Calculated properties

1. IrN2 in P21/c, (001) surface, 4.6 Å film: r2SCAN average nearest-neighbour interatomic distance 1.535 Å, slab thickness d between the centres of the outermost atoms 2.810 Å, closest atom–atom distance 1.287 Å
2. AgCrP$_2$S$_6$ in #13, sheet, 2-layer slab: r²SCAN+rVV10 (remark: not the ground state) average nearest-neighbour interatomic distance 2.125 Å, thickness d from the bottommost to the topmost atom 10.29 Å, average layer spacing d$_{avg}$ 6.537 Å
3. MgY$_2$F$_8$(010) slab in #12, film thickness 10.5 Å: HSE06 average nearest-neighbour interatomic distance 2.063 Å, slab thickness d between the centres of the outermost atoms 9.641 Å, closest atom–atom distance 1.892 Å
4. BaVNiP$_2$(100) slab in #119, film thickness 5.8 Å: PBEsol average nearest-neighbour interatomic distance 2.442 Å, closest atom–atom distance 2.177 Å
5. KAuBr$_3$(100) slab in #12, film thickness 16.2 Å: r2SCAN average nearest-neighbour interatomic distance 2.624 Å, slab thickness d between the centres of the outermost atoms 15.94 Å, closest atom–atom distance 2.424 Å
6. MgHgSe$_2$(010) slab in #8, film thickness 8.6 Å: HSE06 average nearest-neighbour interatomic distance 2.551 Å, slab thickness d between the centres of the outermost atoms 6.968 Å, closest atom–atom distance 2.510 Å
7. SrLaCu$_2$As$_2$(11$\bar{2}$0) slab in #164, film thickness 4.2 Å: r2SCAN average nearest-neighbour interatomic distance 2.579 Å, slab thickness d between the centres of the outermost atoms 2.002 Å, closest atom–atom distance 2.327 Å
8. LaIrRhSb$_2$(100) slab in #129, film thickness 4.6 Å: r2SCAN average nearest-neighbour interatomic distance 2.575 Å, slab thickness d between the centres of the outermost atoms 3.396 Å, closest atom–atom distance 2.557 Å